First-principles data

compound	symmetry	case	experimental value	functional	remark	result
Y2Pt4InAl	P-3m1	(10-10) surface, 7.7 Å film	-	DFT-r2SCAN	doubtful	DOS within ~0.2 eV of EF 0.443 states/eV per atom
(11-20)-oriented Ti2InN surface	R3m, No. 160	9.1 Å slab	-	DFT (LDA)	-	DOS within ~0.2 eV of EF 0.629 states/eV per atom
Sc5Bi	Cmmm	(010) surface, 13.9 Å film	-	DFT-PBEsol	-	DOS within ~0.2 eV of EF 2.092 states/eV per atom
Mn2Pd3	I4/mmm, No. 139	-	Mn2Pd3 (phase not stated): ordered moment 4.1 μB (for Mn, neutron diffraction)	PBEsol+SOC	not the ground state	DOS within ~0.2 eV of EF 0.478 states/eV per atom; maximum spin magnetic moment on a single atom 3.896 μ_B; maximum absolute m_orb over all atomic sites 0.030 μ_B